DFT results

HSEsol predicts that an isolated sheet of rhombohedral Hf₃S₂SeTe₃ (R3) (2 ML) has a calculated lowest direct bandgap of 1.188 eV.
GGA-PBEsol gives Sn substituting for Fe in ε-FeSi (P213) (6.25% Sn) a lattice parameter a of 4.459 Å, a mean dopant–neighbour distance over the 13 closest atoms of 2.657 Å and a relative change in volume per atom of 3.805 %.
HSE predicts that the point defect Ta_W in tetragonal WOCl₄ (I4) (1 in every 5 substituted) (remark: doubtful: it includes the strain energy of another functional's geometry) has a substitutional energy of -0.83 eV.
GGA-PBEsol gives the point defect P_O in cubic perovskite FeSrO₃ (Pm3̄m) (1 in every 24 substituted) (remark: doubtful) a spin polarisation of the electronic states near the Fermi level of -45.02 %.
GGA-PBEsol predicts that B substituting for C in Cr2GaC MAX phase (P63/mmc) (12.5% B) has a lattice parameter a of 2.836 Å, a cell length c of 12.38 Å, a mean dopant–neighbour distance over the 6 closest atoms of 1.990 Å and a relative change in volume per atom of 0.329 %.
DFT-LDA predicts that monoclinic CrPS₃Te (C2/m) has a magnetic moment per atom of 0.50 μ_B/atom.
r²SCAN predicts that the point defect Fe_Ru (site 2 of 2) in 6H-RuBaO₃ (1 in every 6 substituted) has an electronic DOS in a window of about ±0.4 eV centered on the Fermi energy of 0.314 states/eV per atom, a spin polarisation of the electronic states near the Fermi level of -18.90 %, a M_tot per cell of 8.006 μ_B and a highest spin magnetic moment among all atomic sites of 3.786 μ_B.
r²SCAN predicts that monoclinic WMoCa₂O₈ (P2/c) has an electron effective mass m* of 3.39 m_e.
MACE-MPA-0 (machine-learned potential) predicts that tetragonal ordered Fe₃Ga₀.₅Al₀.₅ (P4/mmm) has a polycrystalline shear modulus in the Voigt-Reuss-Hill approximation of 45.60 GPa, an isotropic Young's modulus in the Voigt–Reuss–Hill (VRH) scheme of 124.3 GPa, a C11 of 165.1 GPa, a C12 of 150.8 GPa, a C13 of 140.2 GPa and a C33 of 170.2 GPa.
GGA-PBEsol gives trigonal Bi₃NiCo₂La₉ (P3̄m1) a V/N of 29.2 Å³ per atom.
TASK gives Pb substituting for Ga in YGaAl2N4 (Pm) (1 in 4) a calculated energy gap between occupied and unoccupied states of 0.433 eV.
r²SCAN predicts that the point defect Cl_Se in rhombohedral Sn₃TiS₆Se₂ (R3̄m) (1 in every 4 substituted) has a substitutional energy of -0.84 eV.
MS-PBEl predicts that C49 TiSi2 (Cmcm) has an electronic DOS in a window of about ±0.4 eV centered on the Fermi energy of 0.271 states/eV per atom.
HSE predicts that tetragonal SnSrLi₂Se₄ (I4̄2m) has a calculated largest gap near EF of 2.652 eV and a calculated energy gap between occupied and unoccupied states of 2.652 eV.
GGA-PBEsol predicts that NiCu3Al4 (Cmmm) has a V/N of 12.6 Å³ per atom.
HSE gives the (1 1 0) cubic IrRuMnNb surface (F4̄3m) (4.4-Å-thick slab) (remark: doubtful: it includes the strain energy of another functional's geometry) a γ_surf of 2.53 J m⁻².
r²SCAN predicts that monoclinic NbHf₃N₄ (C2/c) has a V/N of 11.3 Å³ per atom.
GGA-PBEsol predicts that an isolated sheet of In₈TeS₂Se₅ (remark: doubtful) has an electron affinity χ of 4.29 eV.
TASK gives triclinic Al₂Ga₄PSb₄As (P1) a calculated band gap of 1.14 eV.
HSE gives the (112̄0) trigonal ZnCd₂MgSe₄ surface (P3m1) (6.3-Å-thick slab) a γ_surf of 0.33 J m⁻².
GGA-PBEsol gives monoclinic ZnSr₂NAs (P2₁/m) a calculated band gap of 0.69 eV.
PET-MAD-S 1.6 (machine-learned potential) predicts that the point defect Sb_Nb in trigonal Nb₂C (P3̄m1) (1 in every 18 substituted) has a substitutional energy of 3.53 eV.
vdW-DF3-opt1 predicts that tetragonal PbIn₂F₄ (I4/mmm) has a hole eff. mass (directional harmonic avg.) of 2.132 m_e.
HSE predicts that the neutral point defect Oᵢ in monoclinic AlIn₃Cu₄O₈ (C2/m) (cell size N_atoms = 32) (remark: doubtful) has a calculated largest gap near EF of 0.840 eV.
GGA-PBEsol predicts that orthorhombic CoFe (Pmma) has a magnetic moment per atom of 0.50 μ_B/atom. Measurements on CoFe (ordered CsCl type, Pm-3m) find a saturation moment per atom of 2.5 μB (298 K, atomically ordered, approximate value).
BLYP gives the point defect Pd_Cu in monoclinic TaCuSrS₄ (P2₁/m) (1 in every 4 substituted) (remark: doubtful: it includes the strain energy of another functional's geometry) a substitutional energy of 0.49 eV.
HSE gives the (1 1 0) orthorhombic AlFe surface (Imma) (9.6-Å-thick slab) (remark: doubtful: it includes the strain energy of another functional's geometry) a γ_surf of 1.61 J m⁻².
r2SCAN+rVV10+SOC predicts that an isolated sheet of orthorhombic TiGeTe₄ (Cmc2₁) (2 ML) has a valence band maximum below the vacuum level of 4.60 eV.
r²SCAN predicts that a neutral Ga vacancy (site 2 of 2) in InGaN2 (Amm2) (32-atom cell) has a M_tot per cell of 3 μ_B and a highest spin magnetic moment among all atomic sites of 0.701 μ_B.
GGA-PBEsol predicts that the (001) surface of BaIr4Ge6 (I-42m) (9.0 Å film) has an electronic DOS in a window of about ±0.2 eV centered on the Fermi energy of 0.453 states/eV per atom.
r²SCAN predicts that the point defect Re_Zn in tetragonal SnZnSb₂ (I4̄2d) (1 in every 8 substituted) has a substitutional energy of 3.06 eV.
HSE predicts that the (1 0 0) monoclinic YHOSe surface (P2₁/m) (20.6-Å-thick slab) has an electron affinity χ of 2.57 eV.